DFT results

GGA-PBEsol predicts that NaMgSb (P4/nmm) (+2% uniaxial strain along [110]) has a directional harmonic mean hole mass ⟨1/m_h*⟩⁻¹ of 0.390 m₀, a total energy per atom referenced to zero strain of 0.938 meV atom⁻¹ and an applied uniaxial stress (σ > 0 for tension) of 0.632 GPa.